Q: What does r2SCAN give for orthorhombic CsBeCrS3 in Cmcm?
A: The site-averaged Cr spin moment (incl. induced contributions) is 3 μB.

Task: estimate the r2SCAN result for rhombohedral Mg2AlCr3S8 in R-3m.
Answer: site-averaged Cr spin moment (incl. induced contributions) 3 μB

Task: estimate the r2SCAN result for orthorhombic GeV2O4F2 in Pnma.
Answer: site-averaged V spin moment (incl. induced contributions) 1.93 μB

Task: estimate the r2SCAN+rVV10 result for monoclinic GdI2Cl in C2/m.
Answer: site-averaged Gd spin moment (incl. induced contributions) 7 μB

Q: What does r2SCAN+U give for triclinic FeZrF6 in P-1?
A: The site-averaged Fe spin moment (incl. induced contributions) is 4 μB.

Q: What does r2SCAN give for Li4Fe2O5 in Cmmm?
A: The site-averaged Fe spin moment (incl. induced contributions) is 4.7 μB.

Q: What does r2SCAN give for BaRh2 in Fd-3m?
A: The site-averaged Rh spin moment (incl. induced contributions) is 0.26 μB.

Q: What does r2SCAN give for monoclinic Ba6ZnRu2O12 in C2/m?
A: The site-averaged Ru spin moment (incl. induced contributions) is 2.8 μB.

Q: What does r2SCAN+U give for rhombohedral Zn2TiWO6 in R3?
A: The site-averaged W spin moment (incl. induced contributions) is 2 μB.

Task: estimate the r2SCAN result for trigonal Ba3CaRh2O9 in P-3m1.
Answer: site-averaged Rh spin moment (incl. induced contributions) 1.99 μB

Q: What does r2SCAN give for SrAg2F6 in P21/m?
A: The site-averaged Ag spin moment (incl. induced contributions) is 1 μB.

Q: What does r2SCAN+U give for MgWF6 in R-3?
A: The site-averaged W spin moment (incl. induced contributions) is 2 μB.

Q: What does r2SCAN give for tetragonal Sr2ZnReO6 in I4/m?
A: The site-averaged Re spin moment (incl. induced contributions) is 0.99 μB.

Task: estimate the r2SCAN+U+rVV10 result for Co(AsF6)2 in P-1.
Answer: site-averaged Co spin moment (incl. induced contributions) 3 μB

Task: estimate the r2SCAN+U result for tetragonal SCBO in I4/mcm.
Answer: site-averaged Cu spin moment (incl. induced contributions) 1 μB

Task: estimate the r2SCAN+rVV10 result for rhombohedral CrGeS3 in R-3.
Answer: site-averaged Cr spin moment (incl. induced contributions) 3 μB

Task: estimate the r2SCAN+U result for olivine-type lithium iron arsenate.
Answer: site-averaged Fe spin moment (incl. induced contributions) 4 μB

Task: estimate the r2SCAN result for hexagonal Ca3CoN3 in P6_3/m.
Answer: site-averaged Co spin moment (incl. induced contributions) 3.87 μB

Task: estimate the r2SCAN+U result for MnReF6 in R-3.
Answer: site-averaged Mn spin moment (incl. induced contributions) 5 μB and site-averaged Re spin moment (incl. induced contributions) 3 μB

Task: estimate the r2SCAN+U result for MnWO4 in C2/c (remark: Some of its fitted couplings may be false, so none of these values can be relied on).
Answer: site-averaged Mn spin moment (incl. induced contributions) 5 μB

Task: estimate the r2SCAN+U result for tetragonal Li2FeF6 in P4_2/mnm.
Answer: site-averaged Fe spin moment (incl. induced contributions) 4 μB

Q: What does r2SCAN give for monoclinic KMnSbSe3 in P2_1/m?
A: The site-averaged Mn spin moment (incl. induced contributions) is 4.8 μB.

Q: What does r2SCAN+U give for tetragonal In2VF4 in I4/mmm?
A: The site-averaged V spin moment (incl. induced contributions) is 3 μB.

Q: What does r2SCAN+U give for rhombohedral Mg2MnHfO6 in R3?
A: The site-averaged Mn spin moment (incl. induced contributions) is 3 μB.

Task: estimate the r2SCAN result for Y2FeNiSi4 in Amm2.
Answer: site-averaged Fe spin moment (incl. induced contributions) 1.45 μB

Task: estimate the r2SCAN+U result for cubic Tl4Mg3MnF12 in Im-3m.
Answer: site-averaged Mn spin moment (incl. induced contributions) 5 μB

Q: What does r2SCAN+U+rVV10 give for monoclinic MnIn2Br6Cl2 in C2/m?
A: The site-averaged Mn spin moment (incl. induced contributions) is 5 μB.

Q: What does r2SCAN give for cubic Sr2MgNbO6 in Fm-3m?
A: The site-averaged O spin moment (incl. induced contributions) is 0.17 μB.

Task: estimate the r2SCAN result for orthorhombic NbCr2P in Cmcm (remark: With all its spins parallel, the crystal lies 92 meV per spin above this order in r2SCAN, which is far less than in the model. So its spins don't follow the model, and none of these values can be relied on).
Answer: site-averaged Cr spin moment (incl. induced contributions) 2.18 μB

Q: What does r2SCAN+U give for orthorhombic Na2PbNiF8 in Cmmm?
A: The site-averaged Ni spin moment (incl. induced contributions) is 2 μB.

Task: estimate the r2SCAN+U result for orthorhombic TlMnZrF7 in Cmcm.
Answer: site-averaged Mn spin moment (incl. induced contributions) 5 μB

Q: What does r2SCAN+U+rVV10 give for triclinic C12H24Ca2CoN6O24 in P-1?
A: The site-averaged Co spin moment (incl. induced contributions) is 3 μB.